First-principles data

- Cu(100) (clean surface), ordered monolayer of the thiol C10H5F17S (R-SH → RS* + ½ H2, R = 1H,1H,2H,2H-perfluorodecyl), 2.63 molecules per square nanometre, with 1 in the computational cell: optB88-vdW on rev-vdW-DF2 geometries (remark: not checked against measurements; without the metal adatoms that real thiolates bind) per-molecule reaction energy ΔEr (from the uncoated surface and gaseous reactant, ΔEr < 0 favorable) -2.55 eV
- clean α-Al2O3(0001) surface, ordered monolayer of the carboxylic acid C19H38O2 (R-COOH → RCOO* + H*, R = octadecyl, H* on a surface anion), 3.41 molecules per square nanometre, with 2 in the computational cell: BEEF-vdW on rev-vdW-DF2 geometries (remark: not checked against measurements) per-molecule reaction energy ΔEr (from the uncoated surface and gaseous reactant, ΔEr < 0 favorable) -3.45 eV